First-principles data

PbFe2I6 in C2/m was studied in r²SCAN+rVV10, where its Fe-site bond length averaged over the 6 nearest neighbours equals 2.856 angstrom.